DFT results

DFT-LDA gives rhombohedral Hf2MnNi3 (space group R-3m) (ferromagnetic alignment) a calculated E_gap of 0.00 eV.